Computed values

monoclinic hafnium(IV) oxide, Mo interstitial (Mo_{i}), charge -3, spin 1/2, about C1 symmetry, nucleus: Mo with 4 O at 2.10 to 2.23 Å and 6 Hf at 2.55 to 2.75 Å, part of the defect and with the most spin by DD-PBE0 on HSE06 geometries (remark: this charge is never the stable one) → net spin on the atom (in its Voronoi cell) 0.479 electrons
elemental rhodium (Rh) [No. 225], open step edge parallel to [11-2] between (111) terraces, vicinal model: unreconstructed (465), single-height steps, terrace width = 13.3 Å by RPBE on rescaled PBEsol geometries (remark: the same calculation in r2SCAN+rVV10 missed its lab check) → step formation energy per period 848 meV, step formation energy per length 180.0 meV/Å
the gas-phase protolysis Ir(EtCp)(cod) + HCl → Ir(cod)Cl + EtCpH, EtCpH: 1-ethylcyclopentadiene, cod: 1,5-cyclooctadiene by transition-state theory with Eckart tunneling on PW6B95-D3(BJ)//ωB97X-D3(BJ) (remark: the same calculation in ωB97M-V missed its lab check on rates) → log10 of the rate constant in cm³ molecule⁻¹ s⁻¹ (100 °C, high-pressure limit) -26.7, log10 of the rate constant in cm³ molecule⁻¹ s⁻¹ (200 °C, high-pressure limit) -23.9, log10 of the rate constant in cm³ molecule⁻¹ s⁻¹ (300 °C, high-pressure limit) -22.1, log10 of the rate constant in cm³ molecule⁻¹ s⁻¹ (400 °C, high-pressure limit) -20.8
YPd2Sn [Fm-3m], r2SCAN structure by DFT-HSE06 (remark: the lattice has imaginary phonons at 295 K in one or more functionals) → ballistic conductance per area (across the (001) plane) 0.507 ×10¹⁵ S/m², ballistic conductance per area (across the (110) plane) 0.530 ×10¹⁵ S/m², ballistic conductance per area (across the (111) plane) 0.543 ×10¹⁵ S/m²
Cl⁻ + SiCl(OSiH3)⁺ ion-pair channel of gas-phase SiCl2(OSiH3) under electron impact by PBE0-D3(BJ)//ωB97X-D3(BJ) (remark: not checked against measurements) → thermochemical threshold energy at 0 K 8.35 eV
dissociation of adsorbed PF into adsorbed F and P on Ni/Si-terminated NiSi(111) by r2SCAN+rVV10//rev-vdW-DF2 (remark: the same calculation in rev-vdW-DF2 missed its lab check) → activation barrier from the adsorbed reactant 0.48 eV
amorphous Si3N4 with 4.3 NH2 and 4.3 NH per nm², reaction [C5H7O2]* + Mo(CO)6 → [C5H7O2]Mo(CO)5* + CO at a full inhibitor layer of acetylacetone (enol) (bound by Hacac + NH2* → C5H7O2* + NH3; 3.4 per nm²), less one molecule per cell,, 1.16 nm² cell by HSE06-D3(BJ)//r2SCAN+rVV10 (remark: not checked against measurements; its edge-sharing tetrahedra may be unusually reactive; one patch of a glass that a learned potential made; the slab has a lower form) → reaction energy (from the separated reactants to the adsorbed products) -0.01 eV, reaction energy (from the separated reactants to the separated products) 0.16 eV
the reaction Ni(PF3)2* → Ni(PF3)* + PF3* on Si-terminated NiSi2(111) by r2SCAN+rVV10//rev-vdW-DF2 (remark: the same calculation in rev-vdW-DF2 missed its lab check) → activation barrier from the adsorbed reactant 0.94 eV
amorphous In-Ga-Zn oxide (In:Ga:Zn = 1:4:1), O atom (bonded to 3 Ga; 3.86 Å from the defect) at interstitial H (charge +1; as a hydroxyl; nearest metals Ga at 2.5 Å, Zn at 2.5 Å, In at 3.0 Å, Ga at 3.4 Å and In at 3.4 Å) by LAK on r2SCAN geometries (remark: such values missed their lab check; a learned potential made the glass) → quadrupole coupling C_Q of ¹⁷O 4.63 MHz
normal As–As bond in the vicinity of the In0.5Ga0.5As(001)/Al2O3 interface (In0.5Ga0.5As with As termination), 1.2 Å into the In0.5Ga0.5As from interface 1, the upper As-terminated (001) face of In0.5Ga0.5As against Al2O3, total charge 0, reaction: among the atoms of As-As + HF, a step that breaks As-As, Al-O and F-H and forms As-As, As-H, Al-F and Al-F by RPBE (remark: one path at one site in one model; a more direct path may be much lower; an end point may not be fully relaxed; the path dips below its start; not checked against measurements) → forward barrier 0.29 eV
pseudomorphic Os overlayer on Ir(110) by r2SCAN+rVV10 (remark: this method missed its lab check on wetting) → energy per atom to add monolayer 1 from the unstrained bulk metal (negative if it wets) 0.42 eV, energy per atom to add monolayer 2 from the unstrained bulk metal 0.06 eV, energy per atom to add monolayer 3 from the unstrained bulk metal 0.16 eV, change in surface energy from the first monolayer, against the bulk metal 0.65 J/m², binding energy per atom of the first monolayer against free atoms (positive if bound) 8.14 eV, energy per atom to bury the first monolayer under the substrate's top layer -0.39 eV
HfO2/SiO2 on Si0.75Ge0.25(001) strained to Si, O atom (bonded to 2 Si at 1.65 to 1.66 Å with an angle of 139°; 2.6 Å from the defect's centre; 2.9 Å into the amorphous SiO2 from the Si0.75Ge0.25/SiO2 interface at the channel's upper face) at an O vacancy (charge 0; 2.2 Å into the amorphous SiO2 from the Si0.75Ge0.25/SiO2 interface at the channel's upper face) in a stack by r2SCAN ΔSCF on HSE06 geometries (remark: atoms' shifts narrowly missed their lab check; one small model of the interface; the alloy is an ordered stand-in) → core-level O 1s binding-energy shift (relative to the mean line inside the amorphous SiO2 on the channel's upper face without the defect) -0.39 eV
H3PO4-induced splitting of Hf(OH)2F-OHf(OH)3 (HfO2 model cluster) at its Hf–O bond under aqueous conditions, explicit solvation by 3 further H2O, 1 mol dm⁻³ etchant, mechanism in which the metal first coordinates the new ligand by LC-ωPBE-D3(BJ)/SMD//B3LYP-D4 (remark: this method missed its lab check; the change with temperature is unreliable; the metal has fewer neighbors than in many solids, so may react far more easily than its film; the metal may hold too few waters; ωB97M-V's barriers on metals are below measured ones; forms with a further bridge, which can be much lower, were left out) → log10 of the Eyring rate per bond in s⁻¹ (80 °C, 1 mol/L of etchant) 2.2, log10 of the Eyring rate per bond in s⁻¹ (160 °C, 1 mol/L of etchant) 4.3
reactant-side complex (gas-phase ligand exchange, Ir(CH2CHCH2)(CO)3 + AlCl3 → IrCl(CO)3 + Al(CH2CHCH2)Cl2), calculated as a singlet by ωB97X-D3(BJ) → Al-C distance (bond that the reaction forms) 2.97 Å, Al-C Mayer bond order (bond that the reaction forms) 0.05
SrZn2 [Imma], r2SCAN structure, axes a < c < b by DFT-PBEsol → product ρλ of resistivity and mean free path (constant mean free path, along a) 19.2 ×10⁻¹⁶ Ω m², product ρλ of resistivity and mean free path (constant mean free path, along b) 19.4 ×10⁻¹⁶ Ω m², product ρλ of resistivity and mean free path (constant mean free path, along c) 18.7 ×10⁻¹⁶ Ω m², product ρλ of resistivity and mean free path (constant mean free path, from the conductivity's mean over directions) 19.1 ×10⁻¹⁶ Ω m²
gas-phase reaction TiCp2Cl2 + HF → TiCpFCl2 + CpH by CCSD(T)//PBE0-D3(BJ) (remark: not checked against measurements) → reaction enthalpy at 298 K -25.1 kJ/mol
methylated amorphous SiO2 with 2.8 × 10¹⁴ Si-CH3/cm² and 1.4 × 10¹⁴ OH/cm² (SiOCH model), Si2Cl6 adsorbed on a full inhibitor layer of (dimethylamino)trimethylsilane (bound by SiMe3(NMe2) + H* → SiC3H9* + C2H7N; 0.7 per nm²), 1.45 nm² surface unit cell by optB88-vdW//r2SCAN+rVV10 (remark: not checked against measurements; one patch of a glass that a learned potential made; the slab may have a lower form) → molecular adsorption energy (negative if bound) -0.72 eV
HfSiO4 [I41/amd], F on O's site, in the growth that favours it most, with chemical potentials relative to the elements of -4.45 eV for F and -4.53 eV for O by r2SCAN with HSE06 band edges (remark: not checked against measurements) → formation energy with Fermi level at valence band top (charge +1) -3.27 eV, formation energy with Fermi level at valence band top (charge -1) 7.54 eV, formation energy with Fermi level in mid gap 0.35 eV
an extra Cu atom in amorphous SiO2 with one OH group to six Si, charge +1, mean over cells by HSE06 on r2SCAN geometries (remark: not checked against measurements; the glass is a bond-switching model) → barrier to migrate 10 Å from its lowest site 0.89 eV
elementary step Al(CH3CH(CH2)CH3)Br2* → Br* + Al(CH3CH(CH2)CH3)Br* on the Al termination of Al3Ti(110) by RPBE//rev-vdW-DF2 → activation barrier from the adsorbed reactant 0.07 eV, energy of the transition state relative to the gas-phase reactant -0.72 eV
Si2H6 on the Mo/Si-terminated (110) surface of tetragonal MoSi2 by detailed balance with unit sticking on r2SCAN+rVV10//rev-vdW-DF2 (remark: the same calculation in rev-vdW-DF2 missed its lab check on binding energies; an adsorbate has partly split) → log10 of the desorption rate constant in s⁻¹ (200 °C) -7.1, log10 of the desorption rate constant in s⁻¹ (300 °C) -2.9, log10 of the desorption rate constant in s⁻¹ (400 °C) 0.1
gaseous AsH(tBu), name: (tert-butyl)hydridoarsenic by ωB97X-D3(BJ) → Hirshfeld charge on the As atom 0.07 e, Hirshfeld charge on the lone H on the central As -0.03 e, Hirshfeld charge on the tert-butyl ligand -0.04 e, Hirshfeld spin population on the As atom 0.89, Hirshfeld spin population on the lone H on the central As 0.03, Hirshfeld spin population on the tert-butyl ligand 0.09
single Cu adatom on one layer of pseudomorphic Ag on W(110) by DFT-PBEsol (remark: not checked against measurements; the clean slab's structure differs between functionals; the added element's arrangement is assumed) → hopping diffusion barrier in the easiest direction 0.322 eV, barrier for exchange with a surface atom 0.925 eV
amorphous In-Ga mixed oxide with a molar In-to-Ga ratio of 1:5, O atom (bonded to 1 In and 2 Ga at 1.85 to 2.10 Å), undefected host, quenched structure no. 2 by LAK on r2SCAN geometries (remark: such values missed their lab check; a learned potential made the glass) → quadrupole coupling C_Q of ¹⁷O 4.42 MHz
AlIr [No. 221], free-standing (110) slab, 0.64 nm thick,, slab of 3 atomic layers, ordered F adlayer (7.9 atoms/nm²) on the top surface by RPBE on rescaled r2SCAN geometries (remark: this method missed its lab check on elements' work functions) → work function (mean of the top and bottom faces) 5.47 eV
hydrogenated amorphous silicon carbonitride (SiCN:H) with 21% H (modelled as Si46N32C26H28), one HCl molecule, at one cell's bottleneck, in a ring of 11 Si, 5 C and 6 N atoms, centred 1.77 Å from the nearest atom of the undisturbed glass, closest contact H to H 1.42 Å by rev-vdW-DF2 on r2SCAN+rVV10 geometries (remark: not checked against measurements; the glass is a bond-switching model; for the intact gas, which may also react with the glass; counted from a lower form of the glass) → barrier to diffusion (highest point of the easiest path through the glass, relative to the lowest site) 1.55 eV
Mo(110) slab with an AlF adsorbate layer, 1.12 nm² surface supercell by rev-vdW-DF2 (remark: lies above a mixture of thinner and denser layers in rev-vdW-DF2) → work function (3.6 per nm²) 4.78 eV, mean Bader charge per adsorbate (3.6 per nm²) 0.42 e, work function (5.3 per nm²) 5.16 eV, mean Bader charge per adsorbate (5.3 per nm²) 0.42 e, work function (8.9 per nm²) 4.77 eV, mean Bader charge per adsorbate (8.9 per nm²) 0.36 e
hexagonal boron nitride, B-site vacancy (VB), at the measured lattice, charge -1, spin 1, about D3h symmetry, nucleus: B with 3 N at 1.44 to 1.45 Å, 3.77 Å from the atom with the most spin, mean of 6 alike by r2SCAN on HSE06 geometries → quadrupole coupling eQVzz/h of ¹¹B 3.72 MHz, net spin on the atom (in its Voronoi cell) 0.004 electrons
nickel monoaluminide (NiAl) [No. 221], N interstitial (N_{i}), N at its most stable position, relative to N2 gas by RPBE on rescaled r2SCAN geometries (remark: not checked against measurements) → solution energy (without zero-point energy) 1.85 eV, solution energy (with zero-point energy from r2SCAN) 1.87 eV
trinickel silicide (Ni3Si) [No. 221], coherent (111) twin boundary by PBEsol on r2SCAN geometries (remark: not checked against measurements) → fault energy 238 mJ/m²
TiN(001)/a-HfO2/TiN(001) MIM structure with 5.2 added oxygen atoms per nm², O atom (bonded to 1 Ti at 1.73 Å and 1 Hf at 2.22 Å with an angle of 134°; 2.1 Å into the amorphous HfO2 from the electrode's outer plane) in a stack by PBEsol ΔSCF on r2SCAN geometries (remark: atoms' shifts narrowly missed their lab check; one small model of the interface; the stack has a lower, rebuilt form; the shift's zero is unsure by a few tenths of an eV) → core-level O 1s binding-energy shift (relative to the mean line 3 to 5.5 Å from the metal in the amorphous HfO2) -0.62 eV, initial-state part of the O 1s shift (relative to the mean line 3 to 5.5 Å from the metal in the amorphous HfO2) 0.20 eV, final-state (screening) part of the O 1s shift (relative to the mean line 3 to 5.5 Å from the metal in the amorphous HfO2) -0.82 eV
gallium mononitride (GaN), B on the Ga site (BGa), N_defect = 1E+20 cm-3, zero defect charge by r2SCAN + T-matrix and Boltzmann transport (remark: this method missed its lab check) → mean phonon-defect scattering rate from the mass change alone (1 THz) 0.031 ns⁻¹, mean phonon-defect scattering rate from the mass change alone (1.5 THz) 0.15 ns⁻¹, mean phonon-defect scattering rate from the mass change alone (2 THz) 0.45 ns⁻¹, mean phonon-defect scattering rate from the mass change alone (3 THz) 2.1 ns⁻¹, mean phonon-defect scattering rate from the mass change alone (4 THz) 6.6 ns⁻¹, mean phonon-defect scattering rate from the mass change alone (6 THz) 43 ns⁻¹